Simulation summary

As vacancy with added F near the Al2O3/As-terminated In0.5Ga0.5As(001) interface, 1.1 Å into the In0.5Ga0.5As from interface 1, the upper As-terminated (001) face of In0.5Ga0.5As against Al2O3 by HSE06 hybrid DFT (remark: one site in one model; a metastable level; this method missed its lab check) → thermodynamic charge-state transition energy (+1/0) from the valence band top of In0.5Ga0.5As 0.29 eV